Calculated properties

## Cu5Si2S7 (P1), Ni substituting for Cu (site 3 of 3), 1 in 10
vdW-DF2 results
density of states within about 0.4 eV of the Fermi level: 0.406 states/eV per atom
spin polarisation near the Fermi level: -13.83 %
net spin moment of the cell: 1.785 μB
largest spin moment on one atom: 0.967 μB